Simulation summary

Within rev-vdW-DF2, SiH₃Br(ads) → SiH₃(ads) + Br(ads) on tetragonal MoSi₂(110) (Mo/Si termination) (remark: not checked against measurements) is found to have a reaction energy with each species adsorbed separately of -0.12 eV. Within rev-vdW-DF2//r2SCAN+rVV10, the etch step *AlF2 + *O + HF(g) + H2O(g) → *AlF2-F + *O-H + H2O(g) (HF splitting its H-F bond over AlF2 and O, with H2O as the proton's relay) on fluorinated α-Al2O3(0001), with 5.1 terminal F and 5.1 bridging F per nm² (1.37 nm² cell) (remark: not checked against measurements; other bonds change too; the product isn't quite the equation's) is found to have an overall reaction energy (isolated reactants to isolated products) of -0.30 eV and an energy of the adsorbed products relative to the separated reactants of -1.39 eV. the dissociation of adsorbed CH₃CH₂CH₂CH into adsorbed CH₃CH₂CH₂C and H on Rh(100) was studied in rev-vdW-DF2 (remark: not checked against measurements), where its reaction energy with each species adsorbed separately equals -0.81 eV. Within optB88-vdW//rev-vdW-DF2, the reaction ZrBr4* + AlH2* → AlH2Br* + ZrBr3* on Al-terminated D023-ZrAl3(110) (remark: this method puts whole depositions too far uphill) is found to have a reaction energy with each species adsorbed separately of 0.21 eV. CHNH* dissociating to HCN* + H* on Al/Cu-terminated η2-CuAl(001) (b < c < a) was studied in rev-vdW-DF2 (remark: not checked against measurements), where its reaction energy with each species adsorbed separately equals 0.70 eV. Within rev-vdW-DF2, C₂H₄(a) → CH₂CH(a) + H(a) on the Al-terminated (100) face of NiAl (remark: not checked against measurements) is found to have a reaction energy with each species adsorbed separately of 0.12 eV. the reaction (Cp)* → cyclo[CCHCHCHCH]* + H* on Ir(111) precovered with 3.9 N per nm² (in-plane cell area 1.03 nm²) was studied in optB88-vdW//rev-vdW-DF2 (remark: not checked against measurements), where its reaction energy with each species adsorbed separately equals 0.61 eV. Within rev-vdW-DF2//r2SCAN+rVV10, the reaction NH2* + H2S → SH* + NH3 (surface group's replacement) on amorphous Si3N4 with 4.3 NH2 and 4.3 NH per nm² (in-plane supercell area of 1.16 nm²) (remark: not checked against measurements; its edge-sharing tetrahedra may be unusually reactive; one patch of a glass that a learned potential made; the by-product is still bonded) is found to have a ΔE (separated reactants → adsorbed products, before desorption) of 0.16 eV. The etch step (*Si)(*SiH)2Si(OH) + OH(g) → (*SiH)2Si(OH)2 + *Si• (OH• breaking the Si-Si back bond) on Si(110):H with one H per top Si (surface area of 1.25 nm² per cell) was studied in rev-vdW-DF2//r2SCAN+rVV10 (remark: not checked against measurements), where its ΔE from the separated reactants to the product equals -2.60 eV. Within rev-vdW-DF2, SiHCl₃* dissociation to SiHCl₂* + Cl* on the (112) face of Si-terminated tetragonal WSi₂ carrying 4.0 N(CH₃)₂ per nm² (in-plane cell area 1.24 nm²) (remark: not checked against measurements) is found to have a reaction energy with each species adsorbed separately of -0.68 eV. Within RPBE//rev-vdW-DF2, the reaction SiBrCH3* → SiCH3* + Br* on W(110) (remark: not checked against measurements) is found to have a reaction energy with each species adsorbed separately of -4.26 eV. Within PBE0-D3(BJ) on r2SCAN+rVV10 geometries, the reaction Si-C + CH3OH → Si-OCH3 + H-C of one molecule with one Si-C bond in hydrogenated amorphous silicon carbide (SiC:H) with 42% H (modelled as Si40C44H60) (at one 1.88 Å bond picked for a low transition state, with the attacked Si bonded to 4 C, and the leaving C to 4 Si at angles of 85°, 119° and 137° to the bond) (remark: the same calculation in r2SCAN+rVV10 missed its lab check on reaction energies; the glass is a bond-switching model; other bonds change too; the attacked bond doesn't fully break) is found to have a ΔE_rxn (vs. free molecule + empty glass, negative = favourable) of 1.00 eV. the surface reaction CH₃OH_ads → CH₂OH_ads + H_ads on Mo(110) with 3.6 × 10¹⁴ cm⁻² of preadsorbed PF₃ (in-plane cell area 1.12 nm²) was studied in optB88-vdW//rev-vdW-DF2 (remark: not checked against measurements), where its reaction energy with each species adsorbed separately equals -0.30 eV. Within optB88-vdW//rev-vdW-DF2, the reaction Hf(CH3)Cp2* → Hf(CH3)(Cp)* + (Cp)* on Si-terminated HfSi(210) (axes b < c < a) (remark: this method puts whole depositions too far uphill) is found to have a reaction energy with each species adsorbed separately of -0.55 eV. The etch step (*Si)2(*SiH)GeH → the surface without it + GeH2(g) (GeH2 leaving, with its neighbour's H) on Si0.5Ge0.5(100)-(2×1), with one H on each dimer atom (at the Ge that starts bonded to H at 1.54, Si at 2.40, Si at 2.41 and Si at 2.44 Å, whose 2.41 Å bond breaks, whose 2.40 Å bond breaks, whose 2.44 Å bond breaks, 1.22 nm² cell) was studied in HSE06-D3(BJ)//r2SCAN+rVV10 (remark: not checked against measurements; one random arrangement of the alloy), where its reaction energy (to the separated products, at the best site found) equals 6.45 eV. Within optB88-vdW//rev-vdW-DF2, breakdown of N₂ already adsorbed on mixed silicon/titanium-terminated Ti₅Si₃(0001) into 2 adsorbed nitrogen atoms (remark: not checked against measurements; the program warned about an electronic state; an adsorbed atom has sunk below the surface) is found to have a reaction energy with each species adsorbed separately of -6.31 eV. The reaction In(CH3)3(g) → In(CH3)2* + CH3* (dissociative adsorption; In(CH3)2 goes to the P atom and CH3 to the Ga atom) at two bonded surface atoms (bare Ga and bare P) on clean GaP(110) (1.25 nm² cell) was studied in RPBE//r2SCAN+rVV10 (remark: not checked against measurements), where its ΔE_rxn (separated reactants → product) equals -0.59 eV. Within HSE06-D3(BJ)//r2SCAN+rVV10, the reaction H* + H* → H2(g) (recombinative desorption) at neighbouring atoms of two dimers in one row (Ge-H and Ge-H) on otherwise clean Ge(001)-2×1 with one Ga atom as the first atom's dimer partner (A = 2.56 nm² per surface cell) (remark: not checked against measurements) is found to have an energy of reaction to the separated products of 1.20 eV and a surface reaction energy excluding product desorption of 1.32 eV. The reaction H* + H* → H2(g) (recombinative desorption) at two top atoms that face each other across a trough (In-H and As-H) on otherwise bare InAs(110) (A = 1.57 nm² per surface cell) was studied in r2SCAN+rVV10 (remark: not checked against measurements), where its energy of reaction to the separated products equals -0.40 eV, its surface reaction energy excluding product desorption equals -0.48 eV and its desorption energy of the volatile product equals 0.08 eV. Within HSE06-D3(BJ)//r2SCAN+rVV10, the reaction O-AlEt2* + O3 → O-AlEt(CH2CH2-OOOH)* (oxidant's insertion; following O-H* + AlEt3 → O-AlEt2* + C2H6; the grafted Al is bonded to one O and one OH of the surface) on hydroxylated α-cristobalite SiO₂(101) with 4.9 single silanols per nm² (A = 1.63 nm² per surface cell) (remark: not checked against measurements) is found to have a ΔE_rxn from the separated reactants to the product of -2.13 eV and an E_rxn at the most stable site found (product vs. separated reactants) of -2.57 eV. CH₃CCH₂* dissociation to CH₂CCH₂* + H* on the HfN(100) surface exposing both Hf and N was studied in r2SCAN+rVV10//rev-vdW-DF2 (remark: not checked against measurements), where its reaction energy with each species adsorbed separately equals -0.39 eV. Within RPBE//r2SCAN+rVV10, the etch step (*Ge)2(*GeBr)GeBr + F(g) → (*Ge)2GeBrF + *GeBr• (F• breaking the Ge-Ge dimer bond) on (2×1)-reconstructed Ge(100) carrying one Br on every dimer atom (surface area of 1.28 nm² per cell) (remark: not checked against measurements) is found to have a ΔE from the separated reactants to the product of -2.28 eV and a reaction energy ΔE = E(product) − E(separated reactants), most favorable site found of -2.79 eV. the reaction Ta(NH3)Cp(CO)2* → Ta(NH2)Cp(CO)2* + H* on N-terminated ε-TaN(10-11) was studied in RPBE//rev-vdW-DF2 (remark: this method puts whole depositions too far uphill; a bond is so stretched that an adsorbate may be little more than its pieces; a pose with a barely broken bond is lower), where its reaction energy with each species adsorbed separately equals -1.22 eV. cleavage of SiH₃Cl* into SiH₂Cl* and H* on CoSi(100) with Co/Si termination and 1.9 preadsorbed EtCp per nm² (in-plane cell area 1.56 nm²) was studied in rev-vdW-DF2 (remark: not checked against measurements; it may split as it lands), where its reaction energy with each species adsorbed separately equals -0.01 eV.